First-principles data

Task: estimate the vdW-DF2 result for orthorhombic Ag2Zn5Al (Pbam, orthorhombic) (biaxially strained by +3% in the (010) plane).
Answer: density of states within about 0.4 eV of the Fermi level 0.289 states/eV per atom